Computed values

Crystal, Space group, System, experimental value, Method, Remark, Result
BiGaO3, Cm, +2% biaxial strain in the (001) plane, -, HSE06, -, "calculated smallest direct gap 4.423 eV; energy relative to the unstrained cell 5.699 meV/atom; mean in-plane stress, positive in tension 3.557 GPa"
SrBiPO6, P312, -, -, r2SCAN+D3(BJ), -, mean electron effective mass 0.50 m_e
Fe2CoPtNi2, P4mm, "-2.4% biaxial strain in the (110) plane, other dimensions held", -, r2SCAN+rVV10, -, calculated band gap 0.0 eV
SnPbC2Si8, P1, -, -, SevenNet-l3i5 (machine-learned potential), -, shear modulus (Hill average) 24.77 GPa; Young's modulus (Hill average) 67.36 GPa; highest zone-centre vibration of the computed cell 779.5 cm⁻¹; Poisson's ratio (Hill average) 0.360; longitudinal speed of sound in a polycrystal 5.153 km/s; transverse speed of sound in a polycrystal 2.413 km/s
ZrAlSe, P4/nmm, -, -, HISS, -, volume 20 Å³/atom
V2IrRh5, I4/mmm, -, -, PET-OMAD-S (machine-learned potential), -, formation energy -0.4 eV/atom
Fe3Al, Fm-3m, +1% biaxial strain in the (001) plane, "unstrained Fe3Al (D03, Fm-3m): ordered moment = 1.46 μB (for Fe, 298 K, A site, neutron diffraction)", r2SCAN+SOC, -, "density of states within about 0.2 eV of the Fermi level 0.687 states/eV per atom; largest spin moment on one atom 2.584 μB; largest orbital moment on one atom, in size 0.053 μB"
MnP-type NiSi, -, -, -, optB88-vdW, -, density of states within about 0.4 eV of the Fermi level 0.280 states/eV per atom
LaCoH6, R-3m, -, -, TPSS, -, calculated band gap 1.8 eV
Sc2Y, P6/mmm, -, -, PBEsol, doubtful, resistivity from phonons at 300 K (in the basal plane) 80.72 μΩ cm; resistivity from phonons at 300 K (along c) 68.98 μΩ cm; electron-phonon coupling constant λ 0.714; electrons' mean free path at 300 K 1.491 nm
CaPtAs, P-6m2, -, -, MACE-MPA-0 (machine-learned potential), -, volume 21 Å³/atom
Ca3MgPAsI2, Pm, -, -, optB86b-vdW, -, volume 29 Å³/atom
ordered Si0.5Ge0.5, R-3m, -, -, GFN1-xTB (tight binding), -, volume 23 Å³/atom
SrAgNiZn, R3m, -, -, PBEsol, -, elastic constant C13 18.55 GPa; elastic constant C33 76.36 GPa; elastic constant C44 10.79 GPa; Drude plasma energy (mean over directions) 4.408 eV; Drude plasma energy (in the basal plane) 5.060 eV; Drude plasma energy (along c) 2.662 eV
NbMo2C2, R-3m, -, -, PET-OMAD-S (machine-learned potential), -, volume 12 Å³/atom
Zn6SeS5, P31m, -, -, PBEsol, -, volume 20 Å³/atom